{"compound": "Cu diffusion along the Σ13 (31-40)[0001] symmetric tilt grain boundary in hcp Ru", "method": "PBEsol", "remark": "the same calculation in r2SCAN missed its lab check", "ΔE for moving the solute from its most stable bulk Ru site to the segregation site (negative = downhill) [eV]": -0.78}
{"compound": "Al diffusion along the coincidence interface of Ru(0001) with N-terminated TiN(111)", "system": "near-coincidence 16:13 cell, rotated through 13.9°, TiN layer under 0.3% and 0.3% in-plane strain", "method": "RPBE", "remark": "the same calculation in r2SCAN missed its lab check; an idealized interface", "ΔE for moving the solute from its most stable bulk Ru site to the segregation site (negative = downhill) [eV]": -0.83}